GGA-PBEsol gives a neutral v_Sn center in a sheet of SnS2 (stannic sulfide) (supercell of 36 atoms, under tin-rich conditions) a formation energy of 4.03 eV.